Calculated properties

| formula | symmetry | theory | remark | energy of mixing from Ba2Au3 and Sr2Au3 in the Cmcm structure [meV/atom] |
|---|---|---|---|---|
| BaSrAu3 | Amm2, orthorhombic | SG4 | doubtful: it includes the strain energy of another functional's geometry | 5.379 |
| ordered Ba1.5Sr0.5Au3 | Amm2, orthorhombic | LDA | doubtful: it includes the strain energy of another functional's geometry | 20.20 |